{"formula": "CoFeTe4", "sg": "P21/c", "xc": "DFT (r2SCAN)", "nearest neighbours (Co–Te) [Å]": 2.62, "nearest neighbours (Fe–Te) [Å]": 2.67}
{"formula": "Cs8Au3I4", "sg": "C2/m", "xc": "r²SCAN+rVV10", "nearest neighbours (Cs–Au) [Å]": 3.63, "nearest neighbours (Cs–I) [Å]": 3.73}
{"formula": "Rb2TlNp2O7", "sg": "#5", "xc": "DFT (r2SCAN)", "nearest neighbours (Np–O) [Å]": 1.91, "nearest neighbours (Rb–O) [Å]": 2.86, "nearest neighbours (Tl–O) [Å]": 3.04}
{"formula": "La4C2S", "sg": "#12", "xc": "r²SCAN+rVV10", "nearest neighbours (La–C) [Å]": 2.57, "nearest neighbours (La–S) [Å]": 2.94}
{"formula": "CuNb2Se4S2", "sg": "C2/m", "xc": "r²SCAN+rVV10", "nearest neighbours (Cu–S) [Å]": 2.26, "nearest neighbours (Cu–Se) [Å]": 2.41, "nearest neighbours (Nb–S) [Å]": 2.47, "nearest neighbours (Nb–Se) [Å]": 2.62}
{"formula": "La6AgGa", "sg": "#139", "xc": "DFT (r2SCAN)", "nearest neighbours (La–Ag) [Å]": 3.27, "nearest neighbours (La–Ga) [Å]": 3.27, "nearest neighbours (La–La) [Å]": 3.57}
{"formula": "Ba3AlO4", "sg": "#62", "xc": "DFT (r2SCAN)", "nearest neighbours (Al–O) [Å]": 1.76, "nearest neighbours (Ba–O) [Å]": 2.62}
{"formula": "Ba4Sr2Ca5", "sg": "#12", "xc": "DFT (r2SCAN)", "nearest neighbours (Ba–Ba) [Å]": 3.90, "nearest neighbours (Sr–Sr) [Å]": 3.90}
{"formula": "CaYAg", "sg": "I4mm", "xc": "DFT (r2SCAN)", "nearest neighbours (Y–Ag) [Å]": 3.05, "nearest neighbours (Ca–Ag) [Å]": 3.24}
{"formula": "Sc4MnZn", "sg": "#2", "xc": "DFT (r2SCAN)", "nearest neighbours (Sc–Mn) [Å]": 2.83}
{"formula": "Ca4RhSn", "sg": "C2/c", "xc": "DFT (r2SCAN)", "nearest neighbours (Ca–Rh) [Å]": 2.93, "nearest neighbours (Ca–Sn) [Å]": 3.24}
{"formula": "Rb3U2S7", "sg": "#12", "xc": "r²SCAN+rVV10", "nearest neighbours (U–S) [Å]": 2.43, "nearest neighbours (Rb–S) [Å]": 3.47}